Computed values

Crystal  Symmetry  Method  Result
tetragonal O4 Sc1 V2  I41/amd, tetragonal  r2SCAN+U  real relative permittivity (n² − k²) at 633 nm 4.6; Im(ε) at 633 nm 0.06
monoclinic Cu2 Fe3 Pd4  C2/m, monoclinic  r2SCAN  3d-projected local density of states at the Fermi level per eV per iron atom 0.80; 4d-projected local density of states at the Fermi level per eV per palladium atom 0.25; 3d-projected local density of states at the Fermi level per eV per copper atom 0.088
cubic Co1 In1 Ir1 Ti1  F-43m, cubic  r2SCAN  g(EF) 0.34 per eV per atom
cubic Cr1 Zn6  Fm-3m, cubic  r2SCAN  real relative permittivity (n² − k²) at 633 nm -3.3; Im(ε) at 633 nm 31
triclinic C13H17NO3S3  P-1, triclinic  r2SCAN+rVV10 shifted to the HSE06 gap  static refractive index n(0) 1.75; optical permittivity ε_opt 3.07; index of refraction n for 589 nm light 1.78; optical birefringence (λ → ∞) 0.126; birefringence value (Δn) at λ = 589 nm 0.141; Vd 33
tetragonal ordered Sr0.8Ca0.2O  I4/m, tetragonal  r2SCAN  calculated lowest direct bandgap 3.95 eV
double perovskite LiSr2ReO6  Fm-3m, cubic  r2SCAN  atomic volume 12.1 Å^3/atom
tetragonal Cl5 Rb2 S1 W1  I4mm, tetragonal  r2SCAN+U+rVV10  ΔHf -1.52 eV/atom
triclinic O14 Ti11  P-1, triclinic  r2SCAN+U  net spin moment 0.00 Bohr magnetons per atom
C10H8N4O2  P-1  r2SCAN+rVV10 shifted to the HSE06 gap  static refractive index n(0) 1.89; optical permittivity ε_opt 3.57; index of refraction n for 589 nm light 2.03; optical birefringence (λ → ∞) 0.476; birefringence value (Δn) at λ = 589 nm 0.707; lowest photon energy with direct absorption coefficient α_dir ≥ 1 μm⁻¹ 2.92 eV
cubic Ag1 Br6 Ce1 Fr2  Fm-3m, cubic  r2SCAN+U  me* 15.00 m0
triclinic Cu3 Nb1 O8 Ta1  P1, triclinic  r2SCAN  bulk modulus 122 GPa